{"formula": "hexagonal Mg4SSe3", "sg": "P63mc", "xc": "DFT (LDA)", "remark": "doubtful: it includes the strain energy of another functional's geometry", "mixing energy relative to MgSe and MgS in the P63mc structure [meV/atom]": 2.853}